First-principles data

Crystal, Symmetry, System, Functional, Remark, Result
inverse spinel zinc orthostannate, #91, "B_O defect, 8d site, nearest neighbors 2 Zn + 2 Sn, mean bond length 2.11 Å", HSE, this charge state isn't settled, "nearest-neighbor B-O distance (charge state +5) 1.38 Å; distance of the B atom from the lattice site, charge +5 1.97 Å; nearest-neighbor B-O distance (charge state +3) 1.36 Å; distance of the B atom from the lattice site, charge +3 2.61 Å"
YAG (YAG), -, B_i defect, DD-RSH-CAM, this charge state isn't settled, nearest-neighbor B-O distance (charge state -2) 1.47 Å; nearest-neighbor B-O distance (charge state -3) 1.54 Å